Calculated properties

Compound & System & Theory & Remark & ¹⁷O quadrupole coupling constant (C_Q) [MHz] \\
\hline
non-crystalline InGaZnO4 & O atom (bonded to 1 In, 1 Ga and 2 Zn at 1.82 to 2.43 Å), defect-free, quenched sample 3 & LAK on r2SCAN geometries & such values missed their lab check; a learned potential made the glass & 3.66 \\